Simulation summary

Compound, Space group, Case, Method, Remark, Electron effective mass [electron masses]
strontium calcium aluminum oxide (SrCaAl2O5), #8, -, N12, -, 0.48
Sr5SSe4, #139, -, HISS, doubtful, 0.38
Ba2SrCaSe2S2, P2/m, -, r2SCAN, doubtful, 0.43
Tl2TiCl2Br4, #12, -, r2SCAN+rVV10+SOC, -, 1.81
strontium hafnium telluride (Sr2HfTe4), #55, -, TASK, -, 0.53
BeCdHgTe3, Cm, -, r2SCAN-L, -, 0.10
NaAlP2Se6, #5, -, r2SCAN+D3(BJ), -, 0.34
cesium gallium selenide (CsGaSe2), #15, -, r2SCAN, doubtful, 0.69
TaVP2O10, #99, -, optB88-vdW, -, 1.51
ScOCl, #59, -, r2SCAN+rVV10, doubtful, 1.80
yttrium silver sulfide (YAgS2), #12, -, r2SCAN, -, 0.81
NaLiH2Se2, #34, -, r2SCAN, -, 0.40
BaSr5S2Te2Se2, #6, -, GLLB-SC, doubtful, 0.41
Ag2AlBO4, I-4, -, LDA, -, 0.39
CaMgTe2Mo2O12, P-4, -, r2SCAN+rVV10, -, 1.50
K2Li3AgV2O8, #81, -, TASK, -, 2.78
Ca4MgCdP2As2, Cm, -, HSE06, -, 0.36
lanthanum yttrium indium telluride (La2YIn3Te6), #12, -, BEEF-vdW, doubtful, 0.84
KNa2YBr3Cl3, #1, -, PBEsol, doubtful, 3.74
Zr2TiS4Se2, #8, -, r2SCAN-L, doubtful, 0.81
CsKAgSb, Ama2, -, PBEsol, -, 0.63
strontium zinc oxide (SrZnO2), #63, -, PBEsol, -, 0.31
Ga5P2As3, #44, -, r2SCAN, -, 0.08
CsCrTe2, R-3m, -, HSEsol, -, 0.27
Cu2ZrSTe2, #12, -, r2SCAN+SOC, -, 1.11
potassium rubidium cadmium phosphide (K3RbCdP2), #160, -, SCAN+rVV10, -, 0.29
gadolinium yttrium scandium oxide (GdYSc2O6), #31, -, optB88-vdW+U, -, 1.76
MoWVReTe8, Cm, -, r2SCAN+rVV10, -, 1.04
NbOBr2, #2, "2D sheet, 1-layer-thick film", r2SCAN, -, 0.64
Ag2Al2S2TeSe, #1, -, r2SCAN, -, 0.20
strontium zirconium tin oxide (Sr2ZrSnO6), #14, -, r2SCAN, -, 0.58
rubidium potassium selenide (RbKSe5), #8, -, HLE16, -, 0.94